[DFT-r2SCAN] NaSr2Nb2O7 (I4/mmm): magnetic moment = 0.05 μB per atom
[r²SCAN+rVV10] ZnAlON (Pca21): magnetic moment = 0.00 μB per atom
[r²SCANh] tetragonal Sc3AgN (I4/mcm, #140): magnetic moment = 0.00 μB per atom
[DFT (LDA)] W31Cd (Fm-3m): magnetic moment = 0.00 μB per atom